Calculated properties

According to r2SCAN molecular dynamics, one impact of a neutral 14.3 eV Xe atom on bare Pt(111) (incident at 45° from the normal, on a line that passes 0.92 Å from Pt at the top and 1.05 Å from Pt at the top, slab at 0 K, depths below the host's highest atom, negative above it) (remark: one trajectory, not a mean) has an instantaneous slab kinetic energy (t = 289 fs) of 2.46 eV.
At the r2SCAN molecular dynamics level, one impact of a neutral 25 eV He atom on bare W(100) (incident along the normal, on a line that passes 0.77 Å from W at the top and 1.23 Å from W 1.5 Å below the top, slab at 0 K, depths below the host's highest atom, negative above it) (remark: one trajectory, not a mean) shows an instantaneous slab kinetic energy (t = 37.8 fs) of 2.77 eV and an instantaneous slab kinetic energy (t = 79.7 fs) of 1.31 eV.
At the r2SCAN molecular dynamics level, one impact of a neutral 12 eV He atom on p(2×2)-reconstructed clean Si(100) with buckled dimers (incident along the normal, on a line that passes 1.79 Å from Si at the top and 0.84 Å from Si 1.4 Å below the top, slab at 0 K, depths below the host's highest atom, negative above it) (remark: one trajectory, not a mean) shows an instantaneous slab kinetic energy (t = 18.8 fs) of 0.55 eV, an instantaneous slab kinetic energy (t = 22.6 fs) of 0.93 eV, an instantaneous slab kinetic energy (t = 28.7 fs) of 1.54 eV, an instantaneous slab kinetic energy (t = 35.2 fs) of 1.81 eV, an instantaneous slab kinetic energy (t = 41.9 fs) of 1.52 eV and an instantaneous slab kinetic energy (t = 48.2 fs) of 1.36 eV.
At the r2SCAN molecular dynamics level, one impact of a neutral 48 eV Ar atom on graphite(0001) (incident along the normal, on a line that passes 0.08 Å from C at the top and 1.36 Å from C at the top, slab at 0 K, depths below the host's highest atom, negative above it) (remark: one trajectory, not a mean) shows an instantaneous slab kinetic energy (t = 0.9 fs) of 0.00 eV, an instantaneous slab kinetic energy (t = 5.1 fs) of 0.00 eV, an instantaneous slab kinetic energy (t = 9.4 fs) of 0.03 eV, an instantaneous slab kinetic energy (t = 14 fs) of 0.86 eV, an instantaneous slab kinetic energy (t = 18.3 fs) of 7.73 eV and an instantaneous slab kinetic energy (t = 20.5 fs) of 16.18 eV.
According to r2SCAN molecular dynamics, one impact of a neutral 50 eV Ne atom on uncovered ($\bar{1}$11) face of HfO$_{2}$ in the monoclinic phase (incident along the normal, aimed at a point 0.1 Å from the highest Hf atom, on a line that passes 1.69 Å from O at the top and 0.10 Å from Hf 0.9 Å below the top, slab at 0 K, depths below the host's highest atom, negative above it) (remark: the pseudopotentials make the closest collision's repulsion too high; one trajectory, not a mean) has an instantaneous slab kinetic energy (t = 0.6 fs) of 0.00 eV, an instantaneous slab kinetic energy (t = 3.6 fs) of 0.00 eV, an instantaneous slab kinetic energy (t = 6.5 fs) of 0.00 eV, an instantaneous slab kinetic energy (t = 9.5 fs) of 0.01 eV, an instantaneous slab kinetic energy (t = 12.7 fs) of 0.40 eV and an instantaneous slab kinetic energy (t = 14.7 fs) of 4.69 eV.